Computed values

Within r²SCAN+rVV10, wurtzite AlN with Mg on 25% of the cation sites and Ta on 12.5% of the cation sites ((0001) film at 0% biaxial strain, one quasi-random Al30Mg12Ta6N48 cell) (remark: this method missed its lab check) is found to have an electromechanical coupling kt² of 15.4 %. An O atom (bonded to 4 In; 2.63 Å from the defect) at interstitial H (charge +1; as a hydroxyl; nearest metals In at 2.5 Å, In at 2.7 Å, In at 2.7 Å, In at 2.7 Å and Zn at 2.7 Å) in amorphous 2:2:1 indium-gallium-zinc oxide was studied in HSE06 on r²SCAN geometries (remark: such values missed their lab check; a learned potential made the glass; includes a lasting rearrangement of the glass), where its quadrupole coupling C_Q of ¹⁷O equals 2.13 MHz. An O atom (bonded to 1 In and 2 Ga; 2.70 Å from the defect) at an O vacancy holding one H (charge +1; as H on metal; the missing O was bonded to 2 Ga and 1 Zn; nearest metals Ga at 1.9 Å, Zn at 2.7 Å, Ga at 3.1 Å, Zn at 3.2 Å and Ga at 3.3 Å) in amorphous InGaZnO4 of low density (5.24 g/cm³) was studied in r2SCAN (remark: such values missed their lab check; a learned potential made the glass), where its quadrupole coupling C_Q of ¹⁷O equals 5.81 MHz and its field-gradient asymmetry η equals 0.18. Within r²SCAN on r²SCAN+rVV10 geometries, Se-site-doped 2H-MoSe2 (P63/mmc) with an atomic ratio P/(Se + P) of 2.08% (6.7×10²⁰ cm⁻³) (layered crystal in bulk form, ordered neutral dopants, lattice vectors from the r2SCAN+rVV10-relaxed undoped crystal) (remark: the same calculation in HSE06 missed its lab check) is found to have a change from spin-orbit coupling in the optical effective mass (undoped host with as many holes in rigid bands) of 0.0 %.